First-principles data

When free carriers (electrons) in BiLuO$_2$ (R$\bar{3}$m) is calculated with HSE06 + SOC, the S at carrier concentration 1e+18 cm⁻³ and T = 600 K is -1 μV K⁻¹, the S at carrier concentration 1e+19 cm⁻³ and T = 600 K is -1 μV K⁻¹, the S at carrier concentration 1e+20 cm⁻³ and T = 600 K is -1 μV K⁻¹ and the S at carrier concentration 1e+21 cm⁻³ and T = 600 K is -1 μV K⁻¹.